DFT results

amorphous SiO$_2$ surface bearing 4.1 OH groups per nm², bis(ethylcyclopentadienyl)ruthenium adsorbed on a full inhibitor layer of (diethylamino)trimethylsilane (bound by SiMe3(NEt2) + H* → SiC3H9* + C4H11N; 2.8 per nm²), 1.45 nm² surface unit cell / optB88-vdW//r2SCAN+rVV10 (remark: not checked against measurements; one patch of a glass that a learned potential made; the slab has a lower form) / molecular adsorption energy (negative if bound) -0.86 eV